First-principles data

According to scalar-relativistic r2SCAN, an isolated Tc⁰–In⁰ atom pair (lowest electronic state found, positive when In carries the partial positive charge) has a dipole at 0.35 Å internuclear separation of -0.83 D, a dipole at 0.4 Å internuclear separation of -2.25 D, a dipole at 0.45 Å internuclear separation of -2.98 D, a dipole at 0.5 Å internuclear separation of -3.23 D, a dipole at 0.6 Å internuclear separation of -4.81 D and a dipole at 0.7 Å internuclear separation of -4.81 D.

At the scalar-relativistic r2SCAN level, an isolated He⁰–Mg⁰ atom pair (lowest electronic state found, positive when Mg carries the partial positive charge) shows a dipole at 0.25 Å internuclear separation of -0.31 D, a dipole at 0.3 Å internuclear separation of -0.31 D, a dipole at 0.35 Å internuclear separation of -0.26 D, a dipole at 0.4 Å internuclear separation of -0.20 D, a dipole at 0.45 Å internuclear separation of -0.19 D and a dipole at 0.5 Å internuclear separation of -2.69 D.

At the ωB97M-V without VV10//ωB97X-D3(BJ) level, gaseous GeFI (name: fluoroiodogermylene) shows a permanent dipole moment of 2.24 D.

According to ωB97M-V without VV10//ωB97X-D3(BJ), gaseous TaH5 (name: tantalum pentahydride) has a permanent dipole moment of 1.78 D.

According to ωB97M-V without VV10//ωB97X-D3(BJ), gaseous AsHBr (name: bromohydridoarsenic) has a permanent dipole moment of 1.50 D.

According to ωB97M-V without VV10//ωB97X-D3(BJ), gaseous AlH3(py) (name: trihydrido(pyridine)aluminium) has a permanent dipole moment of 7.38 D.

At the PBE0-D3(BJ) level, gaseous CH3I shows a total dipole moment of 1.72 D, a HOMO eigenvalue of -7.31 eV, a calculated ε_LUMO − ε_HOMO of 6.37 eV, a zero-point vibrational energy (ZPVE) of 96.2 kJ mol⁻¹ and an absolute entropy at 298 K and standard pressure of 253 J/(mol K).

At the ωB97X-D3(BJ) level, gaseous CoH(OH)(CO)3 shows a total dipole moment of 2.28 D.